Calculated properties

Task: estimate the r²SCAN result for a Ga atom (neighbours O at 1.81, 1.86 and 1.88 Å; nearest metal Zn at 2.68 Å; 1.88 Å from the defect) with the most spin in its sphere at an O vacancy holding one H (charge 0; as H on metal; the missing O was bonded to 1 In, 1 Ga and 1 Zn; nearest metals Ga at 1.9 Å, Zn at 1.9 Å, In at 2.5 Å, Ga at 2.6 Å and In at 2.9 Å) in amorphous InGaZnO4 (remark: a learned potential made the glass; it may ionize in a larger cell; this form is never the stable one in HSE06).
Answer: net s spin on the atom (in its PAW sphere) 0.103 electrons, net p spin on the atom (in its PAW sphere) 0.119 electrons and net d spin on the atom (in its PAW sphere) 0.008 electrons